Compound, Space group, System, Theory, Magnetization M [Bohr magnetons per atom]
NiI2, C2/m, -2.4% uniaxial strain along [100], r²SCAN+rVV10, 0.00